First-principles data

GeSb<sub>2</sub>SeTe<sub>3</sub>, two-dimensional structure, +1% biaxial strain in its plane
functional: GGA-PBEsol
strain energy per atom: 1.487 meV per atom
mean in-plane 2D stress (positive = tensile): 1.139 N/m

ordered Cd<sub>0.5</sub>Hg<sub>0.5</sub>Br<sub>2</sub>, two-dimensional structure, +3.2% uniaxial strain in its plane, at right angles to a shortest lattice vector, other dimensions held
functional: GGA-PBE
strain energy per atom: 2.518 meV per atom
uniaxial stress (tension positive): 0.560 N/m

GaInO<sub>6</sub>Sc<sub>2</sub> (space group R3), -1.2% biaxial strain in the (0001) plane
functional: SevenNet-l3i5 (machine-learned potential)
strain energy per atom: 3.436 meV per atom
⟨σ<sub>∥</sub>⟩ (tension positive): -3.912 GPa

BaHfO<sub>6</sub>SrZr (space group P4/nmm), +4.5% shear strain between [001] and [110]
functional: GGA-PBEsol
strain energy per atom: 7.399 meV per atom
shearing stress (τ): 3.715 GPa

Cu<sub>3</sub>GaIn<sub>2</sub>Se<sub>6</sub> (space group P-4m2), +1% biaxial strain in the (001) plane
functional: revPBE+D3(BJ)
strain energy per atom: 0.355 meV per atom
⟨σ<sub>∥</sub>⟩ (tension positive): 0.597 GPa

ordered W<sub>0.5</sub>Mo<sub>0.5</sub>S<sub>2</sub> (space group P-6m2), +2% uniaxial strain along [11-20]
functional: rev-vdW-DF2
strain energy per atom: 4.427 meV per atom
longitudinal stress in uniaxial tension (+) or compression (−): 4.028 GPa

ordered MnS<sub>0.5</sub>Se<sub>0.5</sub> (space group R-3m), +4.5% biaxial strain in the (0001) plane
functional: GGA-PBEsol
remark: doubtful
strain energy per atom: 25.82 meV per atom

ordered Hf<sub>0.25</sub>Zr<sub>0.75</sub>C (space group C2/m), +1.5% biaxial strain in the (010) plane
functional: SevenNet-l3i5 (machine-learned potential)
strain energy per atom: 8.398 meV per atom
⟨σ<sub>∥</sub>⟩ (tension positive): 6.727 GPa

tetragonal lanthanum oxychloride (space group P4/nmm), +4.5% biaxial strain in the (100) plane
functional: GGA-PBE
strain energy per atom: 24.67 meV per atom
⟨σ<sub>∥</sub>⟩ (tension positive): 4.126 GPa

YSc4N5 (space group R-3m), -4.5% biaxial strain in the (0001) plane, other dimensions held
functional: PET-OMAD-S (machine-learned potential)
strain energy per atom: 79.36 meV per atom
⟨σ<sub>∥</sub>⟩ (tension positive): -26.20 GPa

C<sub>3</sub>PbSn<sub>2</sub> (space group P3m1), -3% uniaxial strain along [0001]
functional: PBE+D3
strain energy per atom: 12.07 meV per atom
longitudinal stress in uniaxial tension (+) or compression (−): -7.611 GPa

Se<sub>8</sub>Sn<sub>3</sub>Zr (space group P-3m1), +3% uniaxial strain along [1-100], other dimensions held
functional: SevenNet-l3i5+D3(BJ) (machine-learned potential)
strain energy per atom: 5.603 meV per atom
longitudinal stress in uniaxial tension (+) or compression (−): 2.237 GPa